Computed values

| crystal | symmetry | system | theory | net magnetization [Bohr magnetons per atom] |
|---|---|---|---|---|
| Ag1 Gd2 Zn1(110) slab | P4/mmm | slab thickness = 10.1 Å | r2SCAN | 3.87 |
| Fe4Zn3 | I4/mmm | (101) surface, 8.6 Å film | WC | 1.35 |
| Ga1 N1 Ti2 | - | (11-20) film, thickness ≈ 9 Å, indices referred to the ordered cell, Zr substituted for the outermost Ti | PBEsol | 0.02 |
| Fe1 O3 Sr2 | Immm | - | r2SCAN | 0.67 |